According to r2SCAN+D3(BJ), a two-dimensional (2D) nanosheet of Cr₂Te₂BrI [Pmm2] (layer count 1) has a mean distance to the nearest neighbour of 2.663 Å, a height between the outermost atoms of 6.037 Å, a lattice constant a of 3.816 Å and a lattice constant b of 5.439 Å.
At the DFT-PBEsol level, KClF₆ [R3̄] (remark: without LO-TO splitting) shows a highest zone-center phonon frequency of 580 cm⁻¹.
At the SG4 level, hafnium titanium tantalum silicide (HfTiTa₂Si₂) [Fmm2] shows a calculated band gap of 0.00 eV.
At the DFT-PBEsol level, Si₂₇PC₄ [P1] (dopants close together) (remark: doubtful: the cell isn't fully relaxed) shows a density of states within about 0.4 eV of the Fermi level of 0.152 states/eV per atom and an interaction energy of the pair (negative for attraction) of 0.589 eV.
At the DFT (r2SCAN) level, a Pb dopant on a Sb site (7-fold site) in barium antimonide (Ba₅Sb₄) [P2₁/c] (1 in every 16 substituted) (remark: doubtful: differences from other cells or methods may come from unequal k-meshes, smearings or other settings) shows a largest spin moment on one atom of 0.417 μB.
At the MACE-MPA-0 (machine-learned potential) level, a (100)-oriented surface of Hf₆CN₅ [C2/m] (slab thickness = 6.8 Å) shows a surface energy of 1.31 J/m².
At the r2SCAN+rVV10 level, a neutral Ti-on-Mo antisite (next to 1 Se and 5 Te) in TiMo3Se3Te5 [P1] (24-atom cell) shows a mean outward shift of the defect site's first shell of neighbours of 0.010 Å and a largest shift of a host atom of 0.087 Å.
At the PET-OMat-S (machine-learned potential) level, a neutral Cu-on-Ni antisite defect in intermetallic NiCu₂Al [Cm] (36-atom simulation cell, with respect to the elemental phases) shows a formation energy of 0.24 eV.
According to vdW-DF2, Cu7Ge [Immm] has a density of states within about 0.4 eV of the Fermi level of 0.280 states/eV per atom.
At the HISS level, the (11-20) surface of La4Zn3Ga [R-3m] (5.2 Å film) shows a density of states within about 0.2 eV of the Fermi level of 1.045 states/eV per atom.
At the TM level, a Ti dopant on a Zr site in zirconium manganese iron phosphide (ZrMnFeP₂) [I4̄m2] (1 in every 5 substituted) (remark: doubtful: it includes the strain energy of another functional's geometry) shows a substitution energy of 1.03 eV.
According to HISS, a (100)-oriented surface of rubidium cadmium tin telluride (Rb₂CdSnTe₄) [I4̄2m] (slab thickness = 13.1 Å) (remark: doubtful: it includes the strain energy of another functional's geometry) has a surface energy of 0.17 J/m².
At the HISS+SOC level, a (001)-oriented surface of bismuth gallium oxide (Bi₃GaO₆) [P2₁/c] (slab thickness = 16.2 Å) shows a calculated smallest direct gap of 3.235 eV.
At the hybrid DFT (HSE06) level, SnGe₃Se₂Te₂ [Cm] shows a calculated band gap of 0.52 eV.
At the hybrid DFT (HSE06) level, a (112̄0)-oriented surface of intermetallic Ca₂MgIn₆ [P3̄m1] (slab thickness = 9.6 Å) shows a work function of 3.91 eV.
At the DFT-PBEsol level, the (110) surface of MgVCo2 [P4/mmm] (8.1 Å film) shows a surface energy of 2.02 J/m².